r²SCAN shifted to the HSE06 gap gives Cr2K2PuS6 [C2/m, monoclinic] a calculated onset above band gap of 0.33 eV, an onset of direct absorption at 10 per μm of 3.14 eV, a direct absorption at 589 nm of 0.00 per μm and an efficiency of an ideal solar cell 0.5 μm thick by direct absorption of 12.5 %.
r²SCAN+rVV10 shifted to the HSE06 gap gives K3LaNp2Te6 [C2/m, monoclinic] a calculated onset above band gap of 0.48 eV, an onset of direct absorption at 10 per μm of 2.28 eV, a direct absorption at 589 nm of 5.2 per μm and an efficiency of an ideal solar cell 0.5 μm thick by direct absorption of 16.3 %.